SrAu2SiS4 (space group I222, no. 23) was studied in DD-r2SCANH, where its calculated lowest direct bandgap equals 3.061 eV.
the Co-Sn-Ag-In compound Co3Sn2AgIn2 (space group R3m, no. 160) was studied in DFT-PBEsol, where its cell volume per atom equals 16 Å³/atom.